DFT results

Within HSE06+D3, orthorhombic SiS2 (Ibam) (-0.5% uniaxial strain parallel to [100]) is found to have a calculated minimum direct energy gap of 4.506 eV, an E(ε) − E(0) of 0.023 meV/atom and a uniaxial stress (tension positive) of -0.034 GPa.
Cd5MgS2Te4 (P3m1) (under an applied pressure of 3 GPa) was studied in GW (G0W0@r2SCAN), where its calculated minimum direct energy gap equals 1.242 eV.
Experimentally, CdP4 (P21/c) has a band gap of 1.15 eV (monoclinic, polycrystal, thermal gap from electrical measurements, resistivity and Hall constant). CdP4 (P21/c) was studied in WC, where its calculated minimum direct energy gap equals 0.520 eV.
PbSr3O4 (Amm2) (+3% isotropic strain within the (100) plane) was studied in MGGAC, where its calculated minimum direct energy gap equals 2.398 eV.
Within DD-RSH-CAM, Li2GeF6 (P-31m) (same cell size and shape as Li2SnF6) is found to have a calculated minimum direct energy gap of 13.54 eV.
PbKCsF6 (P3m1) was studied in OFR2, where its calculated minimum direct energy gap equals 3.688 eV.
Within r2SCAN0, SiGe9 (I-4m2) (+1.6% uniaxial strain parallel to [110]) is found to have a calculated minimum direct energy gap of 1.560 eV, an E(ε) − E(0) of 2.141 meV/atom and a uniaxial stress (tension positive) of 1.943 GPa.
AuSeO3 (P-1) was studied in BEEF-vdW (remark: doubtful: it relaxed to a cell whose proportions differ from the given one's by over 8%), where its calculated minimum direct energy gap equals 0.572 eV.